binary-encounter-Bethe (BEB) theory on Hartree-Fock orbitals with an ωB97M-V threshold gives gaseous AlMe(OAc) (name: (acetato)(methyl)aluminium) (remark: not checked against measurements) a ⟨σ$_{ion}$ v⟩ for Maxwellian electrons at kT_e = 2 eV of 8.1e-16 m³/s, a ⟨σ$_{ion}$ v⟩ for Maxwellian electrons at kT_e = 3 eV of 4e-15 m³/s, a ⟨σ$_{ion}$ v⟩ for Maxwellian electrons at kT_e = 5 eV of 1.9e-14 m³/s and a ⟨σ$_{ion}$ v⟩ for Maxwellian electrons at kT_e = 10 eV of 8.8e-14 m³/s. binary-encounter-Bethe (BEB) theory on Hartree-Fock orbitals with an ωB97M-V threshold predicts that gaseous IrO2F (name: fluorodioxoiridium) (remark: not checked against measurements; its ionization threshold is unsure; Hartree-Fock's electronic state may differ from DFT's) has a ⟨σ$_{ion}$ v⟩ for Maxwellian electrons at kT_e = 2 eV of 6.1e-17 m³/s, a ⟨σ$_{ion}$ v⟩ for Maxwellian electrons at kT_e = 3 eV of 6.6e-16 m³/s, a ⟨σ$_{ion}$ v⟩ for Maxwellian electrons at kT_e = 5 eV of 5.7e-15 m³/s and a ⟨σ$_{ion}$ v⟩ for Maxwellian electrons at kT_e = 10 eV of 3.8e-14 m³/s. binary-encounter-Bethe (BEB) theory on Hartree-Fock orbitals with an ωB97M-V threshold predicts that gaseous CrI (name: chromium monoiodide) (remark: not checked against measurements; its ionization threshold is unsure; Hartree-Fock's electronic state may differ from DFT's) has a ⟨σ$_{ion}$ v⟩ for Maxwellian electrons at kT_e = 2 eV of 8.5e-16 m³/s, a ⟨σ$_{ion}$ v⟩ for Maxwellian electrons at kT_e = 3 eV of 5.1e-15 m³/s, a ⟨σ$_{ion}$ v⟩ for Maxwellian electrons at kT_e = 5 eV of 2.5e-14 m³/s and a ⟨σ$_{ion}$ v⟩ for Maxwellian electrons at kT_e = 10 eV of 9.6e-14 m³/s. binary-encounter-Bethe (BEB) theory on Hartree-Fock orbitals with an ωB97M-V threshold predicts that gaseous SnCl2(OMe) (name: dichloro(methoxo)tin) (remark: not checked against measurements) has a ⟨σ$_{ion}$ v⟩ for Maxwellian electrons at kT_e = 2 eV of 2.4e-16 m³/s, a ⟨σ$_{ion}$ v⟩ for Maxwellian electrons at kT_e = 3 eV of 2.2e-15 m³/s, a ⟨σ$_{ion}$ v⟩ for Maxwellian electrons at kT_e = 5 eV of 1.6e-14 m³/s and a ⟨σ$_{ion}$ v⟩ for Maxwellian electrons at kT_e = 10 eV of 9e-14 m³/s. binary-encounter-Bethe (BEB) theory on Hartree-Fock orbitals with an ωB97M-V threshold predicts that gaseous C2HF (name: fluoroacetylene) (remark: not checked against measurements) has a ⟨σ$_{ion}$ v⟩ for Maxwellian electrons at kT_e = 2 eV of 9.6e-17 m³/s, a ⟨σ$_{ion}$ v⟩ for Maxwellian electrons at kT_e = 3 eV of 8.4e-16 m³/s, a ⟨σ$_{ion}$ v⟩ for Maxwellian electrons at kT_e = 5 eV of 5.6e-15 m³/s and a ⟨σ$_{ion}$ v⟩ for Maxwellian electrons at kT_e = 10 eV of 3e-14 m³/s. binary-encounter-Bethe (BEB) theory on Hartree-Fock orbitals with an ωB97M-V threshold gives gaseous SbCl3(NH3) (name: amminetrichloroantimony) (remark: not checked against measurements) a ⟨σ$_{ion}$ v⟩ for Maxwellian electrons at kT_e = 2 eV of 3.7e-16 m³/s, a ⟨σ$_{ion}$ v⟩ for Maxwellian electrons at kT_e = 3 eV of 3.3e-15 m³/s, a ⟨σ$_{ion}$ v⟩ for Maxwellian electrons at kT_e = 5 eV of 2.2e-14 m³/s and a ⟨σ$_{ion}$ v⟩ for Maxwellian electrons at kT_e = 10 eV of 1.2e-13 m³/s. binary-encounter-Bethe (BEB) theory on Hartree-Fock orbitals with an ωB97M-V threshold gives gaseous Cu(OAc)2 (name: bis(acetato)copper) (remark: not checked against measurements; its ionization threshold is unsure; Hartree-Fock's electronic state may differ from DFT's) a ⟨σ$_{ion}$ v⟩ for Maxwellian electrons at kT_e = 2 eV of 1.1e-16 m³/s, a ⟨σ$_{ion}$ v⟩ for Maxwellian electrons at kT_e = 3 eV of 1.3e-15 m³/s, a ⟨σ$_{ion}$ v⟩ for Maxwellian electrons at kT_e = 5 eV of 1.1e-14 m³/s and a ⟨σ$_{ion}$ v⟩ for Maxwellian electrons at kT_e = 10 eV of 7.7e-14 m³/s. binary-encounter-Bethe (BEB) theory on Hartree-Fock orbitals with an ωB97M-V threshold predicts that gaseous Ru(dmbd) (name: (2,3-dimethylbutadiene)ruthenium) (remark: not checked against measurements; Hartree-Fock's electronic state may differ from DFT's) has a ⟨σ$_{ion}$ v⟩ for Maxwellian electrons at kT_e = 2 eV of 2.9e-15 m³/s, a ⟨σ$_{ion}$ v⟩ for Maxwellian electrons at kT_e = 3 eV of 1.3e-14 m³/s, a ⟨σ$_{ion}$ v⟩ for Maxwellian electrons at kT_e = 5 eV of 5.3e-14 m³/s and a ⟨σ$_{ion}$ v⟩ for Maxwellian electrons at kT_e = 10 eV of 2.1e-13 m³/s. binary-encounter-Bethe (BEB) theory on Hartree-Fock orbitals with an ωB97M-V threshold predicts that gaseous AgCl(NH3) (name: amminechlorosilver) (remark: not checked against measurements; Hartree-Fock's electronic state may differ from DFT's) has a ⟨σ$_{ion}$ v⟩ for Maxwellian electrons at kT_e = 2 eV of 5.8e-16 m³/s, a ⟨σ$_{ion}$ v⟩ for Maxwellian electrons at kT_e = 3 eV of 3.8e-15 m³/s, a ⟨σ$_{ion}$ v⟩ for Maxwellian electrons at kT_e = 5 eV of 2.1e-14 m³/s and a ⟨σ$_{ion}$ v⟩ for Maxwellian electrons at kT_e = 10 eV of 9.3e-14 m³/s. binary-encounter-Bethe (BEB) theory on Hartree-Fock orbitals with an ωB97M-V threshold predicts that gaseous c-C4H2F4 (name: 3,3,4,4-tetrafluorocyclobutene) (remark: not checked against measurements) has a ⟨σ$_{ion}$ v⟩ for Maxwellian electrons at kT_e = 2 eV of 5e-17 m³/s, a ⟨σ$_{ion}$ v⟩ for Maxwellian electrons at kT_e = 3 eV of 6e-16 m³/s, a ⟨σ$_{ion}$ v⟩ for Maxwellian electrons at kT_e = 5 eV of 5.6e-15 m³/s and a ⟨σ$_{ion}$ v⟩ for Maxwellian electrons at kT_e = 10 eV of 4.2e-14 m³/s. binary-encounter-Bethe (BEB) theory on Hartree-Fock orbitals with an ωB97M-V threshold predicts that gaseous HfF(OH)2 (name: fluorodihydroxohafnium) (remark: not checked against measurements; Hartree-Fock's electronic state may differ from DFT's) has a ⟨σ$_{ion}$ v⟩ for Maxwellian electrons at kT_e = 2 eV of 5.3e-16 m³/s, a ⟨σ$_{ion}$ v⟩ for Maxwellian electrons at kT_e = 3 eV of 2.6e-15 m³/s, a ⟨σ$_{ion}$ v⟩ for Maxwellian electrons at kT_e = 5 eV of 1.2e-14 m³/s and a ⟨σ$_{ion}$ v⟩ for Maxwellian electrons at kT_e = 10 eV of 5.6e-14 m³/s. binary-encounter-Bethe (BEB) theory on Hartree-Fock orbitals with an ωB97M-V threshold predicts that gaseous SO2(OH) (name: hydroxodioxosulfur) (remark: not checked against measurements) has a ⟨σ$_{ion}$ v⟩ for Maxwellian electrons at kT_e = 2 eV of 3.9e-17 m³/s, a ⟨σ$_{ion}$ v⟩ for Maxwellian electrons at kT_e = 3 eV of 4.6e-16 m³/s, a ⟨σ$_{ion}$ v⟩ for Maxwellian electrons at kT_e = 5 eV of 4.2e-15 m³/s and a ⟨σ$_{ion}$ v⟩ for Maxwellian electrons at kT_e = 10 eV of 3e-14 m³/s. binary-encounter-Bethe (BEB) theory on Hartree-Fock orbitals with an ωB97M-V threshold gives gaseous InH2(AsH3) (name: (arsine)dihydridoindium) (remark: not checked against measurements) a ⟨σ$_{ion}$ v⟩ for Maxwellian electrons at kT_e = 2 eV of 1.1e-15 m³/s, a ⟨σ$_{ion}$ v⟩ for Maxwellian electrons at kT_e = 3 eV of 5.3e-15 m³/s, a ⟨σ$_{ion}$ v⟩ for Maxwellian electrons at kT_e = 5 eV of 2.3e-14 m³/s and a ⟨σ$_{ion}$ v⟩ for Maxwellian electrons at kT_e = 10 eV of 9.3e-14 m³/s. binary-encounter-Bethe (BEB) theory on Hartree-Fock orbitals with an ωB97M-V threshold gives gaseous SbOCl (name: chlorooxoantimony) (remark: not checked against measurements) a ⟨σ$_{ion}$ v⟩ for Maxwellian electrons at kT_e = 2 eV of 1.8e-16 m³/s, a ⟨σ$_{ion}$ v⟩ for Maxwellian electrons at kT_e = 3 eV of 1.6e-15 m³/s, a ⟨σ$_{ion}$ v⟩ for Maxwellian electrons at kT_e = 5 eV of 1.1e-14 m³/s and a ⟨σ$_{ion}$ v⟩ for Maxwellian electrons at kT_e = 10 eV of 5.9e-14 m³/s. binary-encounter-Bethe (BEB) theory on Hartree-Fock orbitals with an ωB97M-V threshold predicts that gaseous Nb(OMe) (name: methoxoniobium) (remark: not checked against measurements; Hartree-Fock's electronic state may differ from DFT's) has a ⟨σ$_{ion}$ v⟩ for Maxwellian electrons at kT_e = 2 eV of 1.5e-15 m³/s, a ⟨σ$_{ion}$ v⟩ for Maxwellian electrons at kT_e = 3 eV of 6.7e-15 m³/s, a ⟨σ$_{ion}$ v⟩ for Maxwellian electrons at kT_e = 5 eV of 2.7e-14 m³/s and a ⟨σ$_{ion}$ v⟩ for Maxwellian electrons at kT_e = 10 eV of 9.6e-14 m³/s. binary-encounter-Bethe (BEB) theory on Hartree-Fock orbitals with an ωB97M-V threshold gives gaseous IrCp(CO)(py) (name: carbonyl(cyclopentadienyl)(pyridine)iridium) (remark: not checked against measurements; Hartree-Fock's electronic state may differ from DFT's) a ⟨σ$_{ion}$ v⟩ for Maxwellian electrons at kT_e = 2 eV of 2.4e-15 m³/s, a ⟨σ$_{ion}$ v⟩ for Maxwellian electrons at kT_e = 3 eV of 1.2e-14 m³/s, a ⟨σ$_{ion}$ v⟩ for Maxwellian electrons at kT_e = 5 eV of 5.5e-14 m³/s and a ⟨σ$_{ion}$ v⟩ for Maxwellian electrons at kT_e = 10 eV of 2.4e-13 m³/s.